Within r2SCAN+rVV10, AgB2AsO6 (space group C2/c) is found to have a field gradient Vzz (As) of -13.2 ×10²¹ V/m², a field gradient's asymmetry (As) of 0.99, a quadrupole coupling size (As) of 99.1 MHz and a highest NQR line (As) of 57.1 MHz. Sc3Pt4Al (space group P4/mmm, #123) was studied in r2SCAN, where its field gradient Vzz (Al) equals -0.35 ×10²¹ V/m², its field gradient's asymmetry (Al) equals 0.00, its quadrupole coupling size (Al) equals 1.25 MHz and its highest NQR line (Al) equals 0.375 MHz. KCaCuH4 (space group P2_1/m, #11) was studied in r2SCAN, where its field gradient Vzz (K) equals -1.66 ×10²¹ V/m², its field gradient's asymmetry (K) equals 0.92, its quadrupole coupling size (K) equals 2.42 MHz, its highest NQR line (K) equals 1.37 MHz, its field gradient Vzz (Ca) equals -1.24 ×10²¹ V/m² and its field gradient's asymmetry (Ca) equals 0.12. Within r2SCAN+rVV10, Rb2USe2S2 (space group Immm, #71) is found to have a field gradient Vzz (S) of 1.46 ×10²¹ V/m², a field gradient's asymmetry (S) of 0.89, a quadrupole coupling size (S) of 2.44 MHz and a highest NQR line (S) of 1.37 MHz. LiGaOS (space group Pmc2_1, #26) was studied in r2SCAN, where its field gradient Vzz (Li) equals -0.145 ×10²¹ V/m², its field gradient's asymmetry (Li) equals 0.63, its quadrupole coupling size (Li) equals 0.140 MHz, its highest NQR line (Li) equals 0.075 MHz, its field gradient Vzz (Ga) equals -2.95 ×10²¹ V/m² and its field gradient's asymmetry (Ga) equals 0.04. NpSeBr9 (space group P21/m) was studied in r2SCAN+rVV10, where its field gradient Vzz (Se) equals -13.8 ×10²¹ V/m² and its field gradient's asymmetry (Se) equals 0.30. YAgPd6O8 (space group Pm-3, #200) was studied in r2SCAN, where its field gradient Vzz (Ag) equals 0.00 ×10²¹ V/m², its field gradient Vzz (Y) equals 0.00 ×10²¹ V/m², its field gradient Vzz (O) equals -11.0 ×10²¹ V/m², its field gradient's asymmetry (O) equals 0.00, its quadrupole coupling size (O) equals 6.83 MHz and its highest NQR line (O) equals 2.05 MHz. Within r2SCAN, Sc2Ru5B2As (space group P4/mbm) is found to have a field gradient Vzz (Sc) of -3.06 ×10²¹ V/m², a field gradient's asymmetry (Sc) of 0.24, a quadrupole coupling size (Sc) of 16.3 MHz, a highest NQR line (Sc) of 3.47 MHz, a field gradient Vzz (B) of 0.03 ×10²¹ V/m² and a field gradient Vzz (As) of 10.3 ×10²¹ V/m². HfNiSi3 (space group Cmmm, #65) was studied in r2SCAN, where its field gradient Vzz (Hf) equals -3.50 ×10²¹ V/m², its field gradient's asymmetry (Hf) equals 0.20, its quadrupole coupling size (Hf) equals 286 MHz, its highest NQR line (Hf) equals 60.9 MHz, its field gradient Vzz (Ni) equals 1.28 ×10²¹ V/m² and its field gradient's asymmetry (Ni) equals 0.19. PdAuZn4 (space group C2/m, #12) was studied in r2SCAN, where its field gradient Vzz (Pd) equals 1.31 ×10²¹ V/m², its field gradient's asymmetry (Pd) equals 0.83, its quadrupole coupling size (Pd) equals 20.8 MHz, its highest NQR line (Pd) equals 5.66 MHz, its field gradient Vzz (Zn) equals 4.73 ×10²¹ V/m² and its field gradient's asymmetry (Zn) equals 0.28. RbKTeO3 (space group P-3, #147) was studied in r2SCAN, where its field gradient Vzz (O) equals 10.4 ×10²¹ V/m², its field gradient's asymmetry (O) equals 0.10, its quadrupole coupling size (O) equals 6.44 MHz and its highest NQR line (O) equals 1.93 MHz. Within r2SCAN+rVV10, C6H12ClNO2 (space group P21) is found to have a field gradient Vzz (N) of 1.98 ×10²¹ V/m², a field gradient's asymmetry (N) of 1, a quadrupole coupling size (N) of 0.979 MHz, a highest NQR line (N) of 0.977 MHz, a field gradient Vzz (Cl) of 2.38 ×10²¹ V/m² and a field gradient's asymmetry (Cl) of 0.64. Within r2SCAN, Rh2SbAs (space group P2_1/m, #11) is found to have a field gradient Vzz (Sb) of 13.8 ×10²¹ V/m², a field gradient's asymmetry (Sb) of 0.80, a quadrupole coupling size (Sb) of 181 MHz, a highest NQR line (Sb) of 49.5 MHz, a field gradient Vzz (As) of 8.28 ×10²¹ V/m² and a field gradient's asymmetry (As) of 0.90. Within r2SCAN, V2CrIr2CuAl2 (space group P-4m2) is found to have a field gradient Vzz (V) of -1.65 ×10²¹ V/m², a field gradient's asymmetry (V) of 0.82, a quadrupole coupling size (V) of 2.08 MHz, a highest NQR line (V) of 0.414 MHz, a field gradient Vzz (Cr) of -0.56 ×10²¹ V/m² and a field gradient's asymmetry (Cr) of 0.00. TaVMo14 (space group Cmmm, #65) was studied in r2SCAN, where its field gradient Vzz (V) equals -0.58 ×10²¹ V/m², its field gradient's asymmetry (V) equals 0.31, its quadrupole coupling size (V) equals 0.734 MHz and its highest NQR line (V) equals 0.156 MHz. Within r2SCAN, CaNbAl11 (space group C2/m, #12) is found to have a field gradient Vzz (Ca) of -3.00 ×10²¹ V/m², a field gradient's asymmetry (Ca) of 0.13, a quadrupole coupling size (Ca) of 2.96 MHz, a highest NQR line (Ca) of 0.633 MHz, a field gradient Vzz (Nb) of 3.50 ×10²¹ V/m² and a field gradient's asymmetry (Nb) of 0.29. Within r2SCAN, BaSrPtAg (space group Amm2, #38) is found to have a field gradient Vzz (Ba) of 2.66 ×10²¹ V/m², a field gradient's asymmetry (Ba) of 0.59, a quadrupole coupling size (Ba) of 15.2 MHz, a highest NQR line (Ba) of 8.01 MHz, a field gradient Vzz (Sr) of 3.23 ×10²¹ V/m² and a field gradient's asymmetry (Sr) of 0.65. Ti5CoZn4 (space group P4/mmm, #123) was studied in r2SCAN, where its field gradient Vzz (Co) equals 1.13 ×10²¹ V/m², its field gradient's asymmetry (Co) equals 0.00, its quadrupole coupling size (Co) equals 11.5 MHz and its highest NQR line (Co) equals 2.47 MHz. Within r2SCAN, Mn2Pt9Zn (space group P4/mmm) is found to have a field gradient Vzz (Zn) of 0.13 ×10²¹ V/m², a field gradient's asymmetry (Zn) of 0.00, a quadrupole coupling size (Zn) of 0.391 MHz and a highest NQR line (Zn) of 0.117 MHz. Within r2SCAN+rVV10, C18H16N2O6 (space group P-1, #2) is found to have a field gradient Vzz (N) of -9.24 ×10²¹ V/m², a field gradient's asymmetry (N) of 0.45, a quadrupole coupling size (N) of 4.56 MHz and a highest NQR line (N) of 3.94 MHz. Within r2SCAN, Na2SnTeO6 (space group P-31c, #163) is found to have a field gradient Vzz (Te) of 1.82 ×10²¹ V/m², a field gradient's asymmetry (Te) of 0.00, a field gradient Vzz (O) of 10.8 ×10²¹ V/m², a field gradient's asymmetry (O) of 0.63, a quadrupole coupling size (O) of 6.71 MHz and a highest NQR line (O) of 1.89 MHz. TaV2W2Si10 (space group I4/mmm) was studied in r2SCAN, where its field gradient Vzz (Ta) equals 1.89 ×10²¹ V/m², its field gradient's asymmetry (Ta) equals 0.00, its quadrupole coupling size (Ta) equals 145 MHz, its highest NQR line (Ta) equals 31.1 MHz, its field gradient Vzz (V) equals -3.10 ×10²¹ V/m² and its field gradient's asymmetry (V) equals 0.00. Within r2SCAN, ThPt2 (space group I4/mmm, #139) is found to have a field gradient Vzz (Th) of -13.9 ×10²¹ V/m², a field gradient's asymmetry (Th) of 0.00, a quadrupole coupling size (Th) of 1049 MHz and a highest NQR line (Th) of 315 MHz. Within r2SCAN, Rb3TlZn2F8 (space group P-3m1) is found to have a field gradient Vzz (Tl) of -10.0 ×10²¹ V/m², a field gradient's asymmetry (Tl) of 0.00, a field gradient Vzz (Zn) of -4.11 ×10²¹ V/m², a field gradient's asymmetry (Zn) of 0.00, a quadrupole coupling size (Zn) of 12.1 MHz and a highest NQR line (Zn) of 3.64 MHz.